Crystal; Space group; Functional; Result
Y3Ni6Si2; Im-3m; r²SCAN; "G-modulus 73.2 GPa; Young modulus 185 GPa; Poisson's ratio 0.26; ρ 6.74 g/cm³; bulk modulus 129 GPa; universal anisotropy index (5G_V/G_R + K_V/K_R − 6) 0.21"
Cd₂Ba₃Li₂As₄; No. 164; r2SCAN+rVV10 shifted to the HSE06 gap; "n_∞ 3.05; optical dielectric constant 9.28; n(589 nm) 3.76; optical birefringence (λ → ∞) 0.033; double refraction for 589 nm light 0.088; E_onset (direct absorption, α = 1/μm) 1.36 eV"
Sr3Ga4Sn4; Immm; r²SCAN; "average volume of strontium atoms by Bader partitioning 22.1 Å3; average volume of gallium atoms by Bader partitioning 25.8 Å3; average volume of tin atoms by Bader partitioning 34.3 Å3"
Ga₂CuLiSe₄; No. 121; r²SCAN; "n-type DOS effective mass 0.16 mₑ; effective density of states in the conduction band at 300 K 1.6e+18 cm⁻³; energy difference between the first and second conduction bands 1.37 eV; effective mass (holes) 0.89 mₑ; hole DOS mass m_dh 2.2 mₑ; effective DOS N_v (T = 300 K) 8.3e+19 cm⁻³"